DFT (r2SCAN) gives Mg3Ir in P6_3cm an EFG Vzz (Ir) of -4.41 ×10²¹ V/m², a ηQ(Ir) of 0.49, an abs(CQ) for Ir of 87.1 MHz and a highest Ir NQR frequency of 45.2 MHz.

DFT (r2SCAN) predicts that Ta2NbAu in Cmmm has an EFG Vzz (Au) of -24.7 ×10²¹ V/m², a ηQ(Au) of 0.57, an abs(CQ) for Au of 327 MHz and a highest Au NQR frequency of 172 MHz.

r²SCAN+rVV10 predicts that KHgAsSe3 in P2_1/m has an EFG Vzz (Hg) of 18.8 ×10²¹ V/m² and a ηQ(Hg) of 0.73.

DFT (r2SCAN) predicts that Ca2PtAl4Ge2 in I4/mmm has an EFG Vzz (Pt) of 9.65 ×10²¹ V/m² and a ηQ(Pt) of 0.00.

r²SCAN+rVV10 gives RbUS2 in R-3m an EFG Vzz (Rb) of -5.98 ×10²¹ V/m², a ηQ(Rb) of 0.00, an abs(CQ) for Rb of 19.3 MHz, a highest Rb NQR frequency of 9.66 MHz, an EFG Vzz (S) of 0.15 ×10²¹ V/m² and a ηQ(S) of 0.00.

r²SCAN+rVV10 predicts that Sr2Ag3AuSb4 in P-4m2 has an EFG Vzz (Au) of -5.27 ×10²¹ V/m² and a ηQ(Au) of 0.00.

DFT (r2SCAN) gives Mg6PtZn5 in P2/m an EFG Vzz (Pt) of -4.79 ×10²¹ V/m² and a ηQ(Pt) of 0.02.

DFT (r2SCAN) gives Sc2IrAl in P4/mmm an EFG Vzz (Ir) of -9.30 ×10²¹ V/m² and a ηQ(Ir) of 0.00.

r²SCAN+rVV10 predicts that MgHgTe2 in I-42d has an EFG Vzz (Hg) of 0.28 ×10²¹ V/m² and a ηQ(Hg) of 0.00.

DFT (r2SCAN) gives SrPt3ZnB in P6/mmm an EFG Vzz (Pt) of 15.2 ×10²¹ V/m² and a ηQ(Pt) of 0.54.

DFT (r2SCAN) predicts that Mg4Pt2In5 in P2/m has an EFG Vzz (Pt) of -9.16 ×10²¹ V/m² and a ηQ(Pt) of 0.97.

DFT (r2SCAN) predicts that ordered Hg0.5Cd0.5Se2C2N2 in I-4 has an EFG Vzz (Hg) of 5.97 ×10²¹ V/m², a ηQ(Hg) of 0.00, an abs(CQ) for Hg of 55.8 MHz and a highest Hg NQR frequency of 27.9 MHz.

DFT (r2SCAN) predicts that Ba6Pt2AgAu in R3 has an EFG Vzz (Au) of -3.56 ×10²¹ V/m², a ηQ(Au) of 0.00, an abs(CQ) for Au of 47.1 MHz and a highest Au NQR frequency of 23.6 MHz.

DFT (r2SCAN) predicts that YAu2Zn4 in P42/mnm has an EFG Vzz (Au) of 19.6 ×10²¹ V/m², a ηQ(Au) of 0.55, an abs(CQ) for Au of 260 MHz and a highest Au NQR frequency of 136 MHz.

DFT (r2SCAN) gives BaHg2O2Cl2 in P4/mbm an EFG Vzz (Hg) of -56.2 ×10²¹ V/m² and a ηQ(Hg) of 0.06.

DFT (r2SCAN) gives Y7Rh3 in P6_3mc an EFG Vzz (Rh) of 9.01 ×10²¹ V/m² and a ηQ(Rh) of 0.23.

DFT (r2SCAN) gives SrRh2O4 in I4_1 an EFG Vzz (Sr) of -4.44 ×10²¹ V/m², a ηQ(Sr) of 0.89, an abs(CQ) for Sr of 32.7 MHz, a highest Sr NQR frequency of 5.09 MHz, an EFG Vzz (Rh) of 16.5 ×10²¹ V/m² and a ηQ(Rh) of 0.63.

r²SCAN+U gives HgNi2TeO6 in R3 an EFG Vzz (Hg) of 34.1 ×10²¹ V/m², a ηQ(Hg) of 0.00, an abs(CQ) for Hg of 319 MHz and a highest Hg NQR frequency of 159 MHz.

DFT (r2SCAN) gives Hf3CuAu2Zn3 in P-62m an EFG Vzz (Hf) of 10.2 ×10²¹ V/m², a ηQ(Hf) of 0.33, an abs(CQ) for Hf of 835 MHz and a highest Hf NQR frequency of 177 MHz.

DFT (r2SCAN) gives ZrAuGaSn in Pmmm an EFG Vzz (Au) of 15.6 ×10²¹ V/m² and a ηQ(Au) of 0.11.

DFT (r2SCAN) predicts that Sr2Au2Al in Fdd2 has an EFG Vzz (Au) of -25.7 ×10²¹ V/m² and a ηQ(Au) of 0.35.

DFT (r2SCAN) predicts that BaCaAuSi3 in Fmmm has an EFG Vzz (Au) of 40.9 ×10²¹ V/m², a ηQ(Au) of 0.08, an abs(CQ) for Au of 540 MHz and a highest Au NQR frequency of 270 MHz.

DFT (r2SCAN) gives Hf2Pt3 in Cmcm an EFG Vzz (Hf) of 6.61 ×10²¹ V/m², a ηQ(Hf) of 0.27, an abs(CQ) for Hf of 539 MHz and a highest Hf NQR frequency of 115 MHz.

DFT (r2SCAN) gives Hf4AuGeN2 in P-6m2 an EFG Vzz (Au) of -50.2 ×10²¹ V/m², a ηQ(Au) of 0.00, an abs(CQ) for Au of 665 MHz and a highest Au NQR frequency of 332 MHz.